Computed values

F on O's site next to Mg on Ga's site in beta-Ga2O3 [C2/m] (charge +1, spin 1/2, on the O site with 3 Ga at a mean 1.91 Å and the Ga site with 6 O at a mean 2.00 Å, about C1 symmetry, nucleus: Ga with 6 O at 1.93 to 2.11 Å, 2.11 Å from the atom with the most spin) was studied in r²SCAN on HSE06 geometries (remark: the isotropic part lacks core polarization; in a test radical the isotropic part was over 25% off the all-electron value), where its isotropic ⁶⁹Ga hyperfine coupling a equals -40.2 MHz and its axial ⁶⁹Ga hyperfine coupling b (A∥ = a + 2b) equals -0.64 MHz.